First-principles data

Task: estimate the r2SCAN meta-GGA result for La2AgO2 (I4/mmm, no. 139) (remark: metallic, and in good metals electrons carry most of the heat).
Answer: bulk over shear modulus 2.80, longitudinal sound speed 3.78 km/s, transverse sound speed 1.86 km/s, mean sound speed 2.09 km/s, Debye temperature 222 K and minimum lattice thermal conductivity 0.53 W/(m K)

Q: What does r2SCAN meta-GGA give for Sr2Ca2Zn3Si5 (P-6m2, no. 187) (remark: metallic, and in good metals electrons carry most of the heat)?
A: The bulk over shear modulus is 1.38, the longitudinal sound speed is 5.54 km/s, the transverse sound speed is 3.37 km/s, the mean sound speed is 3.72 km/s, the Debye temperature is 394 K and the minimum lattice thermal conductivity is 0.86 W/(m K).

Q: What does r2SCAN meta-GGA give for Fe4ZnAl5 (Pmmm) (remark: metallic, and in good metals electrons carry most of the heat)?
A: The bulk over shear modulus is 1.71, the longitudinal sound speed is 6.44 km/s, the transverse sound speed is 3.69 km/s, the mean sound speed is 4.10 km/s, the Debye temperature is 520 K and the minimum lattice thermal conductivity is 1.4 W/(m K).

Q: What does r2SCAN+rVV10 give for La4P3F (Cmmm, no. 65) (remark: metallic, and in good metals electrons carry most of the heat)?
A: The bulk over shear modulus is 1.75, the longitudinal sound speed is 4.79 km/s, the transverse sound speed is 2.73 km/s, the mean sound speed is 3.03 km/s, the Debye temperature is 307 K and the minimum lattice thermal conductivity is 0.66 W/(m K).